a-La40O60, Ir replacing La (IrLa), mean value for the sites sampled / hybrid DFT (HSE06) (remark: this method failed its lab check; a learned potential made the glass) / (-1/-2) thermodynamic transition level above the valence band edge 3.27 eV / (-1/-2) thermodynamic transition level below the conduction band edge 1.54 eV / (+2/0) thermodynamic transition level above the valence band edge 1.96 eV / (+2/0) thermodynamic transition level below the conduction band edge 2.85 eV
a-Ta28.57O71.43, C interstitial (C_i), mean value for the sites sampled / hybrid DFT (HSE06) (remark: this method failed its lab check; a learned potential made the glass) / (-1/-4) thermodynamic transition level above the valence band edge 3.88 eV / (-1/-4) thermodynamic transition level below the conduction band edge 1.01 eV / (+2/-2) thermodynamic transition level above the valence band edge 3.82 eV / (+2/-2) thermodynamic transition level below the conduction band edge 1.06 eV / (+2/-4) thermodynamic transition level above the valence band edge 3.87 eV / (+2/-4) thermodynamic transition level below the conduction band edge 1.02 eV
amorphous Zr2Al2O7, Co on Al's site, mean over sites / DFT (r2SCAN) (remark: the same calculation in HSE06 failed its lab check; a learned potential made the glass) / (+1/0) thermodynamic transition level above the valence band edge 0.78 eV / (0/-1) thermodynamic transition level above the valence band edge 1.99 eV / (-1/-2) thermodynamic transition level above the valence band edge 3.69 eV
a-Ga40O60, Ti interstitial (Ti_i), mean value for the sites sampled / hybrid DFT (HSE06) (remark: this method failed its lab check; a learned potential made the glass; only 3 of 6 sites gave a value) / (+1/0) thermodynamic transition level above the valence band edge 4.07 eV / (+1/0) thermodynamic transition level below the conduction band edge -0.35 eV / (+2/0) thermodynamic transition level above the valence band edge 3.77 eV / (+2/0) thermodynamic transition level below the conduction band edge -0.05 eV